## lithium calcium hafnium fluoride Li₂CaHfF₈ (I4̄, tetragonal)
hybrid DFT (HSE06) results
calculated minimum direct band gap: 9.56 eV

## Ho2Tm2Co3 (R-3m), (0001) surface
DFT (r2SCAN) results
E_vac − E_F: 2.6 eV

## CaGeO3 wollastonite (P-1)
HSE06, with r2SCAN's spin-orbit correction results
calculated energy gap of the photodiode's absorbing layer: 5.42 eV

## Rb₂Pt(CN)₄ (Imma, orthorhombic)
hybrid DFT (HSE06) results
magnetic moment per atom: 0.0 μB/atom

## cesium rubidium oxide Cs₂Rb₂O (Pbam, orthorhombic), (081) surface plane
r2SCAN+rVV10 results
surface energy γ: 0.1 J m⁻²

## barium gallium lead nitride Ba₂GaPbN (P2₁/m, monoclinic)
r2SCAN+rVV10 results
modulus of rigidity: 23 GPa
tensile modulus: 58 GPa

## silver mercury indium telluride Ag₃Hg₂In₃Te₈ (P4̄, tetragonal)
r2SCAN+rVV10 results
B_0: 44 GPa

## AlSiO3 (P-31m), (10-12) surface
r2SCAN+rVV10 results
surface energy γ: 2.0 J m⁻²

## cesium neodymium manganese sulfide CsNdMnS₃ (Cmcm, orthorhombic)
r2SCAN+rVV10 results
remark: 4f moments left out
largest atomic magnetic moment: 4.02 Bohr magnetons
saturation magnetic polarisation J_s: 0.00 T
ferromagnetic stabilization energy relative to the lowest competing magnetic order: -70 meV per magnetic atom

## Al2Se2S (Cc)
hybrid DFT (HSE06) results
calculated E_gap: 3.7 eV

## beryllium telluride BeTe (F4̄3m, cubic), temperature: 300
Boltzmann equation in the hybrid HSE06 results
orientationally averaged κ_ph at T = 300 K from the BTE with HSE06 force constants: 87.10 W m⁻¹ K⁻¹
κ_L along the lowest-κ direction at 300 K (HSE06, BTE): 87.10 W m⁻¹ K⁻¹
lattice thermal conductivity anisotropy ratio κ_max/κ_min at 300 K (BTE, HSE06): 1.00
average phonon broadening relative to mode frequency at 300 K from the BTE with the HSE06 hybrid functional: 0.18 %
relative weight of the Wigner coherence term in κ_lat at 300 K (BTE with the HSE06 hybrid functional): 0.24 %

## Gd2Cu2As3O (P21/m), (012) surface
DFT (r2SCAN) results
E_vac − E_F: 4.6 eV

## potassium magnesium phosphide KMgP (P4/nmm, tetragonal), temperature: 300, carriers: electrons, doping: 19
AMSET in r2SCAN results
AMSET electron drift mobility at T = 300 K: 117 cm²/Vs
Seebeck coefficient calculated with AMSET at 300 K and an electron concentration of 10¹⁹ cm⁻³: -138 μV/K
n-type PF_max at 300 K calculated with AMSET: 5.1 μW/(cm K²)

## tetragonal BiOI
Boltzmann equation in r2SCAN+rVV10 results
coherence fraction κ_C/(κ_P + κ_C) at 300 K in vdW-corrected r2SCAN: 4.16 %
r2SCAN+rVV10 anisotropy ratio (max/min) of the lattice thermal conductivity at 300 K: 6.46
lattice thermal conductivity along the least conductive direction at 300 K (dispersion-corrected r2SCAN): 0.57 W m⁻¹ K⁻¹
mean phonon Γ/ω (r2SCAN+vdW, 300 K): 4.14 %
⟨κ_latt⟩ at 300 K (r2SCAN, plus dispersion for layers and chains): 2.65 W m⁻¹ K⁻¹

## Cu2CdSiSeS3 (Cm), temperature: 300
DFT (r2SCAN) results
maximum directional lattice thermal conductivity at 300 K from the Boltzmann transport equation with r2SCAN: 4.48 W m⁻¹ K⁻¹
average LTC at 300 K excluding isotope scattering, from r2SCAN Boltzmann transport calculations: 3.96 W m⁻¹ K⁻¹
Γ_4ph/Γ_total of heat-carrying phonons at 300 K (r2SCAN, BTE): 15.3 %
phonon MFP at 50% of cumulative κ_L at 300 K from the Boltzmann transport equation with r2SCAN: 131.2 nm
a-axis lattice thermal conductivity at 300 K (r2SCAN, phonon BTE): 4.46 W m⁻¹ K⁻¹
lattice thermal conductivity along the b axis at 300 K (BTE, r2SCAN): 4.31 W m⁻¹ K⁻¹

## Mg-Ta-Os compound MgTaOs₂ (Fm3̄m, cubic)
DFT (r2SCAN) results
calculated density: 15.89 g/cm3
E_compound − E_competing phases: 82 meV/atom
cohesive energy: 6.71 eV/atom
DOS at the Fermi level: 0.75 per eV per atom